First-principles data

According to HISS + transition-state theory with r2SCAN prefactors, V_O in low-density a-InGaZnO₄ (4.75 g/cm³) (structure 2, 168 atoms per cell) (remark: a learned potential made the glass; not checked against measurements) has a log10(D [cm²/s]) (q = +2, T = 100 °C) of -28.3, a log10(D [cm²/s]) (q = +2, T = 200 °C) of -22.3, a log10(D [cm²/s]) (q = +2, T = 300 °C) of -18.4 and a log10(D [cm²/s]) (q = +2, T = 400 °C) of -15.7.